Calculations on CoNi3Cu6 (C2) with SevenNet-0 (machine-learned potential) yield a ΔE<sub>f</sub> of 0.04 eV/atom.

Calculations on a (001)-oriented slab of Ca<sub>4</sub>Sn<sub>2</sub>N (about 7 Å thick (on the ordered crystal's own axes), with Sr for the outermost Ca) with MS-PBEl yield an average DOS within approximately ±0.2 eV of the Fermi level of 0.677 states/eV per atom.

With evGW0@r²SCAN, we obtain for Ag4SiGeSe2Te4 (Cm) a calculated E<sub>g</sub> of 0.86 eV.

Calculations on a Bi substitutional on Sb (site 1 of 4) in Al<sub>6</sub>NAsSb<sub>4</sub> (C2) (1 in 16) with WC (remark: doubtful: it includes the strain energy of another functional's geometry) yield a substitution energy of 0.66 eV.